Simulation summary

HfZrO4 (HZO) in Pc, N at the O position (NO), O site, CN = 2 Hf + 1 Zr, ⟨d⟩ = 2.11 Å, M = 0 μB (q = +1) and 1 μB (q = 0) | HISS (remark: a lower electronic state was found; one charge is never the lowest (negative U); from an extrapolated curve; such values missed their lab check) | reorganization energy in charge state 0, from the optimized geometry of charge state +1 4.81 eV
alpha-Al2O3 in R-3c, La on Al's site, net spin 2 μB at charge +2 and 1 μB at charge +1 | DD-r2SCAN (remark: such values missed their lab check) | reorganization energy in charge state +2, from the optimized geometry of charge state +1 1.36 eV | HR factor, q = +2, starting at the q = +1 geometry 24 | effective phonon energy ħΩ in charge state +2, along the +2/+1 configuration coordinate 46 meV | reorganization energy in charge state +1, from the optimized geometry of charge state +2 1.95 eV | HR factor, q = +1, starting at the q = +2 geometry 32 | effective phonon energy ħΩ in charge state +1, along the +2/+1 configuration coordinate 54 meV
4H-silicon carbide, S-N pair (S_C–N_i), at a hexagonal (h) C lattice site, total spin moment 0 μB in the +1 charge state and 1 μB in the 0 charge state, a metastable rather than ground state in the 0 charge state | HSE06 hybrid DFT (remark: one charge is never the lowest (negative U); such values missed their lab check) | reorganization energy in charge state +1, from the optimized geometry of charge state 0 0.60 eV | HR factor, q = +1, starting at the q = 0 geometry 10 | effective phonon energy ħΩ in charge state +1, along the +1/0 configuration coordinate 54 meV | effective phonon energy ħΩ in charge state 0, along the +1/0 configuration coordinate 42 meV | emission linewidth at 0 K for hole capture by the 0 charge state 0.50 eV
monoclinic ZrO2 in P21/c, vanadium (V, which isn't a vacancy) on Zr's site, net spin 2 μB at charge -1 and 3 μB at charge -2 | r2SCAN meta-GGA (remark: such values missed their lab check) | reorganization energy in charge state -1, from the optimized geometry of charge state -2 0.91 eV | HR factor, q = -1, starting at the q = -2 geometry 21 | effective phonon energy ħΩ in charge state -1, along the -1/-2 configuration coordinate 37 meV | effective phonon energy ħΩ in charge state -2, along the -1/-2 configuration coordinate 33 meV
rutile titanium dioxide, Hg at the Ti position (HgTi), total magnetic moment 1 μB for q = -1 and 0 μB for q = -2 | HISS (remark: one charge is never the lowest (negative U); depends on the cell's size; such values missed their lab check) | reorganization energy in charge state -1, from the optimized geometry of charge state -2 0.99 eV | HR factor, q = -1, starting at the q = -2 geometry 19 | effective phonon energy ħΩ in charge state -1, along the -1/-2 configuration coordinate 45 meV | reorganization energy in charge state -2, from the optimized geometry of charge state -1 1.08 eV | HR factor, q = -2, starting at the q = -1 geometry 22 | effective phonon energy ħΩ in charge state -2, along the -1/-2 configuration coordinate 44 meV
A-lanthana, Ge at the La position (GeLa), total magnetic moment 0 μB for q = -1 and 1 μB for q = -2 | DD-r2SCAN (remark: one charge is never the lowest (negative U); from an extrapolated curve; such values missed their lab check) | reorganization energy in charge state -2, from the optimized geometry of charge state -1 2.16 eV
bixbyite In2O3 in Ia-3, interstitial F, net spin 1 μB at charge 0 and 0 μB at charge -1 | r2SCAN meta-GGA (remark: such values missed their lab check) | reorganization energy in charge state -1, from the optimized geometry of charge state 0 1.52 eV
h-boron nitride, Mg at the B position (MgB), total magnetic moment 1 μB for q = 0 and 0 μB for q = -1 | DD-r2SCAN (remark: it has rearranged away from the named sites; such values missed their lab check) | reorganization energy in charge state 0, from the optimized geometry of charge state -1 0.71 eV | HR factor, q = 0, starting at the q = -1 geometry 14 | effective phonon energy ħΩ in charge state 0, along the 0/-1 configuration coordinate 44 meV | reorganization energy in charge state -1, from the optimized geometry of charge state 0 0.79 eV | HR factor, q = -1, starting at the q = 0 geometry 16 | effective phonon energy ħΩ in charge state -1, along the 0/-1 configuration coordinate 45 meV
wurtzite GaN in P63mc, In on Ga's site next to Zn on Ga's site, net spin 1 μB at charge 0 and 0 μB at charge -1 | HSE06 hybrid DFT (remark: from an extrapolated curve; such values missed their lab check) | reorganization energy in charge state 0, from the optimized geometry of charge state -1 0.29 eV | HR factor, q = 0, starting at the q = -1 geometry 6.7
monoclinic hafnia in P21/c, N-vacancy pair (NO–VO), O sites: CN = 3 to Hf, d_avg = 2.08 Å, and CN = 3 to Hf, d_avg = 2.08 Å, M = 1 μB (q = +2), 0 μB (q = +1), metastable at q = +1 | HISS (remark: one charge is never the lowest (negative U); such values missed their lab check) | reorganization energy in charge state +2, from the optimized geometry of charge state +1 1.30 eV | HR factor, q = +2, starting at the q = +1 geometry 39 | effective phonon energy ħΩ in charge state +2, along the +2/+1 configuration coordinate 28 meV | reorganization energy in charge state +1, from the optimized geometry of charge state +2 1.31 eV | HR factor, q = +1, starting at the q = +2 geometry 37 | effective phonon energy ħΩ in charge state +1, along the +2/+1 configuration coordinate 31 meV
B1 magnesium oxide, Hf at the Mg position (HfMg), total magnetic moment 0 μB for q = +2 and 1 μB for q = +1 | r2SCAN meta-GGA (remark: such values missed their lab check) | reorganization energy in charge state +2, from the optimized geometry of charge state +1 1.28 eV | HR factor, q = +2, starting at the q = +1 geometry 16 | effective phonon energy ħΩ in charge state +2, along the +2/+1 configuration coordinate 78 meV | effective phonon energy ħΩ in charge state +1, along the +2/+1 configuration coordinate 75 meV | emission linewidth at 0 K for hole capture by the +1 charge state 0.74 eV
wurtzite aluminum nitride, Zn-H pair (Zn_Al–H_i), total magnetic moment 1 μB for q = -1 and 0 μB for q = -2 | HSE06 hybrid DFT (remark: one charge is never the lowest (negative U); the pair isn't bound at some charges; such values missed their lab check) | reorganization energy in charge state -1, from the optimized geometry of charge state -2 1.23 eV | HR factor, q = -1, starting at the q = -2 geometry 18 | effective phonon energy ħΩ in charge state -1, along the -1/-2 configuration coordinate 62 meV | reorganization energy in charge state -2, from the optimized geometry of charge state -1 1.54 eV | HR factor, q = -2, starting at the q = -1 geometry 20 | effective phonon energy ħΩ in charge state -2, along the -1/-2 configuration coordinate 73 meV
C in Fd-3m, Mg on C's site next to a vacancy of C, net spin 0 μB at charge 0 and 1 μB at charge -1, in a metastable form at charge -1 | r2SCAN meta-GGA (remark: may be a broken-symmetry spin state; such values missed their lab check) | reorganization energy in charge state 0, from the optimized geometry of charge state -1 0.11 eV | HR factor, q = 0, starting at the q = -1 geometry 1.3 | effective phonon energy ħΩ in charge state 0, along the 0/-1 configuration coordinate 79 meV | reorganization energy in charge state -1, from the optimized geometry of charge state 0 0.10 eV | HR factor, q = -1, starting at the q = 0 geometry 1.2 | effective phonon energy ħΩ in charge state -1, along the 0/-1 configuration coordinate 79 meV
wurtzite zinc oxide, As at the O position (AsO), total magnetic moment 0 μB for q = +3 and 1 μB for q = +2 | DD-r2SCAN (remark: it has rearranged away from the named sites; the same atoms are lower as another defect; a lower electronic state was found; one charge is never the lowest (negative U); such values missed their lab check) | reorganization energy in charge state +3, from the optimized geometry of charge state +2 1.92 eV
β-gallium(III) oxide, S at the O position (SO), at the O site with 3 Ga neighbors (average distance 1.91 Å), spin moment 1 μB in the +3 charge state and 0 μB in the +2 charge state | HISS (remark: one charge is never the lowest (negative U); such values missed their lab check) | reorganization energy in charge state +3, from the optimized geometry of charge state +2 1.23 eV | HR factor, q = +3, starting at the q = +2 geometry 36 | effective phonon energy ħΩ in charge state +3, along the +3/+2 configuration coordinate 29 meV | reorganization energy in charge state +2, from the optimized geometry of charge state +3 1.32 eV | HR factor, q = +2, starting at the q = +3 geometry 37 | effective phonon energy ħΩ in charge state +2, along the +3/+2 configuration coordinate 31 meV